Calculated properties

alpha-Bi2O3 (P21/c), -3% biaxial strain in the (010) plane
functional: AM05
CBM effective mass: 0.52 m0